Computed values

When CuS2 (space group Pnnm) (r2SCAN structure, axes c < a < b) is calculated with r²SCAN, the Fermi velocity averaged over the Fermi surface is 6.17 ×10⁵ m/s.
We ran rev-vdW-DF2//r2SCAN+rVV10 on SiH2(NEt2)2 adsorbed on bare Si(100), with buckled dimers (p(2×2)) (adsorbed without dissociation, 0.42/nm²) (remark: the same calculation in r2SCAN+rVV10 missed its lab check; partly dissociated, with a bond stretched by over 18%; at best metastable, as a reacted form is lower in r2SCAN+rVV10) and found that its E_ad (negative values indicate attraction to the surface) is -2.43 eV.
We ran GGA-PBEsol on polar orthorhombic (Pca21) Hf0.5Zr0.5O2 with Mg on 3.12% of the cation sites and compensating vacancies on 1.56% of the O sites ((001) film at 0% biaxial strain, one quasi-random Zr16Hf15MgO63 cell, uniform polarization reversal with oxygen crossing the cation planes, through Pbcm) (remark: not checked against measurements) and found that its ferroelectric switching barrier is 148.3 meV per formula unit, its end-point energy difference of the switching path (final minus initial) at fixed dopant arrangement is 0.5 meV per formula unit and its P_s = ΔP/2 along the c axis is 66.0 μC/cm2.
When the etch step (*O)2Si(OH)2 + H2O(g) → (*O)Si(OH)3 + *OH (H2O breaking the Si-O back bond) on α-quartz SiO2(0001) with 9.7 geminal silanols per nm² (1.44 nm² cell) is calculated with ωB97M-V//r2SCAN+rVV10 with a CCSD(T) cluster correction (remark: not checked against measurements), the pre-reaction adsorption energy, negative for a bound state is -0.44 eV and the ΔE_rxn (separated reactants → product) is 0.32 eV.
When gaseous WF5(NHtBu) (name: (tert-butylamido)pentafluorotungsten) is calculated with PBE0-D3(BJ)//ωB97X-D3(BJ) (remark: not checked against measurements; the ion is at best metastable), the adiabatic ionisation potential (AIP) is 9.22 eV.
We ran r2SCAN+rVV10 on a surface Si atom (bonded to 3 Ni, and to O and Ru of the adsorbate; 0.2 Å above the adsorbate-free surface's top heavy atom) beside reacted RuO4 (split into O3Ru (on Ni and Si) and O (on Si)) on bare (010) surface of NiSi (space group Pnma, b < a and b < c) (0.89 nm⁻² coverage) (remark: the thin slab distorts; the surface is metastable, as it has a lower form; other products may be lower) and found that its smallest bonded Si–Ni distance is 2.30 angstrom, its maximum Si–Ni bond length is 2.34 angstrom, its Si(surface)-O(adsorbate) bond distance is 1.69 angstrom and its Si(surface)-Ru(adsorbate) bond distance is 2.73 angstrom.
When the reaction Mo((CH3)3CN)2Cl2* + Zn* → Mo((CH3)3CN)2Cl* + ZnCl* on Mo(110) is calculated with rev-vdW-DF2 (remark: this method puts whole depositions too far uphill), the energy change of the surface reaction, each species adsorbed on its own is 0.48 eV.
When an ordered monolayer of the phosphonic acid C10H6F17O3P (R-PO(OH)2 → RPO3H* + ½ H2, R = 1H,1H,2H,2H-perfluorodecyl) on bare Ta(110) surface (coverage 2.61 molecules nm⁻², 1 per surface cell) is calculated with optB88-vdW on rev-vdW-DF2 geometries (remark: not checked against measurements), the grafting energy per molecule from the vapour onto the ungrafted surface (favourable when negative) is -4.18 eV.
When intermetallic La2Ni2Zn (space group Immm) (structure optimized with r2SCAN, axes chosen so that c > b > a) is calculated with r2SCAN + Boltzmann transport with a constant relaxation time (remark: this method missed its lab check on Hall coefficients for a constant mean free path; a component's sign depends on the scattering that is assumed), the ordinary low-field Hall coefficient R_H for B ∥ a at 295 K (negative for electrons) is 3.41 ×10⁻¹⁰ m³/C, the ordinary low-field Hall coefficient R_H for B ∥ b at 295 K (negative for electrons) is 4.65 ×10⁻¹⁰ m³/C, the ordinary weak-field Hall coefficient at 295 K with the field along the c axis (negative for electron-like carriers) is 4.91 ×10⁻¹⁰ m³/C and the orientationally averaged weak-field ordinary Hall coefficient at 295 K is 4.32 ×10⁻¹⁰ m³/C.
When antimony on the zinc site in ZnInGaO4 (zinc indium gallium oxide) (space group R3m) (ordered cell, defect charge +1, defect density 1e20 cm⁻³, relaxation time approximation at 300 K, scattering by free carriers not included) is calculated with r2SCAN + T-matrix and Boltzmann transport (remark: this method missed its lab check on dopants that give free carriers; the defect's scattering is probably a little low; the real, disordered material conducts heat much less well), the frequency below which phonons carry 50% of the heat is 2.3 THz and the MFP at the 50% point of the phonon thermal conductivity accumulation function is 40 nm.
We ran harmonic transition-state theory on optB88-vdW//rev-vdW-DF2 on the reaction C2H5* + O* → C2H4* + OH* on Rh(211) (remark: the same calculation in rev-vdW-DF2 missed its lab check on barriers) and found that its base-10 logarithm of the per-site forward rate constant in s⁻¹ at 200 °C and unit coverages is 0.4, its base-10 logarithm of the per-site forward rate constant in s⁻¹ at 300 °C and unit coverages is 2.5, its base-10 logarithm of the per-site forward rate constant in s⁻¹ at 400 °C and unit coverages is 4.0 and its log10 k_b (s⁻¹ per site, unit coverages) at 300 °C is -1.6.
We ran RPBE//rev-vdW-DF2 on the reaction Ta(N(CH3)2)4* → Ta(N(CH3)2)3* + N(CH3)2* on Si-terminated TaSi2(10-12) (remark: this method puts whole depositions too far uphill) and found that its energy change of the surface reaction, each species adsorbed on its own is -1.79 eV.